Computed values

- Ca₄Zn₄As₃PH₄ (Cm): HSE06 (remark: doubtful: it includes the strain energy of another functional's geometry) energy of mixing from CaZnPH and CaZnAsH in the P63mc structure 1.809 meV/atom